Simulation summary

r2SCAN meta-GGA predicts that the 99Ru Mössbauer spectrum of RuPtZnAl (F-43m) has an isomer shift against Ru metal (Ru) of -0.63 mm/s and a quadrupole coupling (Ru) of 0.00 mm/s.
r2SCAN meta-GGA predicts that Ca5Ga2Al (I4/mcm) has a mean Bader basin volume (Ca) of 17.7 Å³, a mean Bader basin volume (Ga) of 41.6 Å³ and a mean Bader basin volume (Al) of 67.5 Å³.
r2SCAN+U gives PbFePuO6 (P-31c) a distance to the next valence band of its spin of 0.00 eV.
r2SCAN+rVV10 predicts that SrCaBi (P4/nmm) has a permittivity at 633 nm (ε1) of 10 and a permittivity at 633 nm (ε2) of 6.7.
r2SCAN meta-GGA predicts that Ba2Zn2Ga3 (C2/m) (remark: metallic, and in good metals electrons carry most of the heat) has a bulk over shear modulus of 1.92, a longitudinal sound speed of 3.38 km/s, a transverse sound speed of 1.87 km/s, a mean sound speed of 2.09 km/s, a Debye temperature of 208 K and a minimum lattice thermal conductivity of 0.44 W/(m K).
r2SCAN meta-GGA gives Sc3Rh2In (P4/mmm) an interband ε2 (3 eV) of 10 and an interband ε2 (5 eV) of 13.
r2SCAN meta-GGA gives the 151Eu Mössbauer spectrum of Eu2OCl3 (C2/m) a mean isomer shift against EuF3 of -5.9 mm/s.
r2SCAN meta-GGA predicts that Ca4LaAu5 (P4/mmm) has a shear modulus of 21.7 GPa, a Young's modulus of 57.8 GPa, a Poisson ratio of 0.33, a density of 8.82 g/cm³, a hydrostatic bulk modulus of 56.8 GPa and a universal anisotropy index of 0.07.
r2SCAN meta-GGA predicts that Ta2WCr (Fm-3m) has an energy of formation of 0.0 eV per atom.
r2SCAN+rVV10 predicts that Ba3CeScS6 (R-3c) has an electrons per atom (filled shells, Ba 5p) of 6.0, a band centre from the valence band top (filled shells, Ba 5p) of -13.43 eV, an electrons per atom (filled shells, Ce 5d) of 1.9, an electrons per atom (filled shells, Ce 4f) of 1.2, a band centre from the valence band top (filled shells, Ce 4f) of -0.35 eV and an electrons per atom (filled shells, Sc 3d) of 1.6.
HSE06 hybrid DFT predicts that C10H12CdN10O12 (P-1) has a calculated band gap of 4.6 eV.
r2SCAN meta-GGA predicts that Mg4TaPt5 (P4/mmm) has a states at the Fermi level of 0.34 per eV per atom.
r2SCAN meta-GGA predicts that Ti5PdZn2 (I4/mmm) has an interband ε2 (3 eV) of 18 and an interband ε2 (5 eV) of 6.6.
HSE06 hybrid DFT predicts that K3YU2Te6 (C2/m) has a calculated band gap of 1.2 eV.
r2SCAN meta-GGA predicts that Lu2PuO6 (Immm) has a distance to the next valence band of its spin of 0.23 eV.
r2SCAN meta-GGA predicts that AgCu3F7 (P-1) has a net moment of 0.0 μB per atom.
r2SCAN+rVV10 gives AuIn5Te8 (P-42m) a gap slope with pressure of 42.6 meV/GPa, a calculated gap slope with log volume of -1.30 eV, a calculated least direct gap slope with log volume of -1.30 eV and a hydrostatic bulk modulus of 30.6 GPa.
r2SCAN meta-GGA gives Ho3CuSiS7 (P63) a hole mass (in the ab plane) of 1.0 m_e and a hole mass (along c) of 4.0 m_e.
r2SCAN+rVV10 predicts that Ba2GdInSe5 (Cmc21) has an energy of formation of -1.9 eV per atom.
r2SCAN meta-GGA predicts that Rb2SbO(OH)5 (P-1) has a hole mass (at 2° from a) of 6.0 m_e.
r2SCAN meta-GGA gives orthorhombic yttrium tungstate a mean electron mass of 1.70 electron masses.
r2SCAN meta-GGA gives ScPd6Zn5 (Cmmm) a permittivity at 633 nm (ε1) of -3.7 and a permittivity at 633 nm (ε2) of 16.
r2SCAN+rVV10 predicts that CsRbHI3 (Cmcm) has a mean Bader charge (Cs) of 0.83 e, a mean Bader charge (Rb) of 0.83 e, a mean Bader charge (H) of 0.09 e and a mean Bader charge (I) of -0.58 e.
r2SCAN meta-GGA predicts that Zr8Cu (I4/mmm) has a volume of 22 Å³ per atom.